First-principles data

compound & symmetry & functional & net magnetization [μ_B/atom] & observed \\
\hline
Zr₄MoNi & F4̄3m & r2SCAN meta-GGA & 0.0 & - \\
Li₂Pd₅Te & I4/mmm & r2SCAN meta-GGA & 0.0 & - \\
baddeleyite-type TaON & - & r2SCAN meta-GGA & 0.0 & - \\
Sr2CoN2 & I4/mmm & r2SCAN meta-GGA & 0.0 & - \\
Fe4CoAl2 & R-3m & r2SCAN meta-GGA & 1.5 & - \\
RhAs₃ & Im3̄ & r2SCAN+rVV10 & 0.0 & - \\
Rb & Fm3̄m & r2SCAN+rVV10 & 0.0 & - \\
PbBiVO5 & P-1 & r2SCAN meta-GGA & 0.0 & - \\
NiMnF6 & R-3 & HSE06 hybrid DFT & 0.6 & saturation moment per atom 0.569 μB (LiSbF6 type, 4.2 K, magnetization vs 1/H) \\
PaSc₃Ru₃ & I4mm & r2SCAN meta-GGA & 0.0 & - \\
CaSiO₃ & I4/mcm & HSE06 hybrid DFT & 0.0 & - \\
Rh₅Ga₂As & Pbam & r2SCAN meta-GGA & 0.0 & - \\